First-principles data

At the HSE06 on r2SCAN geometries level, an O atom (bonded to 2 In and 1 Ga; to 3 In and 1 Ga without the defect; 2.63 Å from the defect) at an O vacancy holding one H (charge +1; as H on metal; the missing O was bonded to 1 In, 2 Ga and 1 Zn; nearest metals Ga at 1.8 Å, Zn at 2.1 Å, In at 2.3 Å, Ga at 2.3 Å and Ga at 3.4 Å) in amorphous-phase InGaZnO4 (remark: such values missed their lab check; a learned potential made the glass; the sign means little, as η is near 1) shows an oxygen-17 quadrupolar coupling C_Q of 5.08 MHz.